When Ti16H (P-3m1) (no spin) is calculated with r²SCAN, the formation energy is 0.0 eV/atom.